DFT results

A sheet of PtSeTe was studied in DFT-HSE06, where its theoretical minimum direct band gap equals 1.815 eV.

Within optB88-vdW, W2SSe3 (space group P2/m) (+2% biaxial strain in the (001) plane, other dimensions held) is found to have a theoretical minimum direct band gap of 1.290 eV.

Within AM05, B6N5P (space group No. 8) is found to have a theoretical minimum direct band gap of 2.092 eV.

GeSi2 (space group I-4m2) was studied in HSEsol, where its theoretical minimum direct band gap equals 1.132 eV.

Within DFT-PBEsol, NaScF4 (space group No. 166) (+2.4% uniaxial strain along [0001], other dimensions held) is found to have a theoretical minimum direct band gap of 6.240 eV.

Within DFT-HSE06, Al2SSe2 (space group No. 156) (at 3 GPa) is found to have a theoretical minimum direct band gap of 2.005 eV.

Bi5SbSe4Te5 (space group No. 8) (+2.4% biaxial strain in the (001) plane) was studied in HSE06@PBE (remark: doubtful: the gap is so narrow that the bands may be crossed or inverted), where its theoretical minimum direct band gap equals 0.140 eV.

Within GW (G0W0@PBE), AlGaAs2 (space group No. 156) is found to have a theoretical minimum direct band gap of 1.079 eV.